DFT results

## TiRhPtAu (I-4m2)
GGA-PBEsol results
lowest optical phonon at the zone centre (negative if imaginary): 115.1 cm⁻¹

## PtSe6Ta2 (No. 12)
rVV10 results
lowest optical phonon at the zone centre (negative if imaginary): 44.31 cm⁻¹

## ordered MgSe0.5Te0.5 (No. 123)
GGA-PBEsol results
lowest optical phonon at the zone centre (negative if imaginary): 38.97 cm⁻¹

## GaPt5Zn4 (No. 123)
PET-MAD-S 1.6 (machine-learned potential) results
lowest optical phonon at the zone centre (negative if imaginary): 36.81 cm⁻¹

## ordered Hf0.75Ti0.25SSe (No. 6)
SevenNet-0+D3(BJ) (machine-learned potential) results
lowest optical phonon at the zone centre (negative if imaginary): 36.72 cm⁻¹

## SrCuO4 (P-1)
GGA-PBEsol results
lowest optical phonon at the zone centre (negative if imaginary): 93.20 cm⁻¹

## MoN3W2 (No. 187)
PET-MAD-S 1.6 (machine-learned potential) results
lowest optical phonon at the zone centre (negative if imaginary): 65.59 cm⁻¹

## CaSn2Bi2 (Cmcm)
PET-MAD-S 1.6 (machine-learned potential) results
remark: doubtful: it relaxed to a cell whose proportions differ from the given one's by over 8%
lowest optical phonon at the zone centre (negative if imaginary): -38.43 cm⁻¹

## Au2CuIn (No. 139)
GGA-PBEsol results
lowest optical phonon at the zone centre (negative if imaginary): 67.33 cm⁻¹

## AuPd3Sb6Sn2 (No. 148)
GGA-PBEsol results
lowest optical phonon at the zone centre (negative if imaginary): 46.56 cm⁻¹

## AlFe2Pd8 (No. 12)
MACE-MPA-0 (machine-learned potential) results
lowest optical phonon at the zone centre (negative if imaginary): 67.58 cm⁻¹

## KLaNb2O6 (No. 121)
MACE-MPA-0 (machine-learned potential) results
lowest optical phonon at the zone centre (negative if imaginary): -61.72 cm⁻¹